Calculated properties

MgWO4 (I41/amd), (110) surface, 4.8 Å film; PBE0@PBE; theoretical smallest direct gap: 5.965 eV; vs measured: bulk MgWO4 (wolframite, P2/c): band gap = 4.06 eV (direct, optical absorption)